Computed values

| Crystal | Space group | Method | Remark | Magnetic moment [μB per atom] |
|---|---|---|---|---|
| K₇Mn₂O₆I₃ | P6̄, No. 174 | r2SCAN | - | 0.00 |
| FeSc4Al3O12 | P-6m2 | HSE06 | - | 0.00 |
| YCoC₂ | Amm2, No. 38 | r2SCAN | - | 0.00 |
| HfV₂S₄ | C2/m, No. 12 | r2SCAN | - | 0.00 |
| 3R-copper aluminum oxide | - | r2SCAN | - | 0.00 |
| sulvanite-type Cu₃NbTe₄ | P4̄3m, No. 215 | PBE | - | 0.00 |
| LiRhSe₂ | R3m, No. 160 | PBEsol | - | 0.00 |
| SrAl₂Si₂ | P3̄m1, No. 164 | r2SCAN | - | 0.00 |
| K3O(N3) | P4/mbm | r2SCAN+rVV10 | - | 0.00 |
| NaTbSe₂ | R3̄m, No. 166 | r2SCAN+rVV10 | 4f moments left out | 0.00 |
| HfOSe | P4/nmm, No. 129 | vdW-DF-cx | - | 0.00 |
| CsCuZrS₃ | Cmcm, No. 63 | PBE | - | 0.00 |
| Hf₂TcOs | P4/mmm, No. 123 | r2SCAN | - | 0.00 |
| Sr₂MgZnSi₂ | Pmc2₁, No. 26 | r2SCAN | - | 0.00 |
| LiMnPdSn | F4̄3m, No. 216 | PBE | - | 1.00 |
| FeSbO4 | Cm | r2SCAN | - | 0.28 |
| Lu₅Os₃Ir₈B₂ | P6̄m2, No. 187 | r2SCAN | - | 0.00 |
| EuIrBi | Pnma, No. 62 | PBE | - | 0.00 |
| PbHg₂CdF₆ | P4/nmm, No. 129 | r2SCAN | - | 0.00 |
| Sr3SnH2 | Cmcm | r2SCAN | - | 0.00 |
| magnesium alanate | P1, No. 1 | vdW-DF-cx | - | 0.00 |
| NiPd2F6 | P312 | r2SCAN+U | - | 0.22 |
| LiMgVF₇ | C2, No. 5 | r2SCAN+U | the magnetic order is undecided | 0.10 |
| Cs₃CrTe₃ | P6₃/mcm, No. 193 | r2SCAN | the magnetic order is undecided | 0.43 |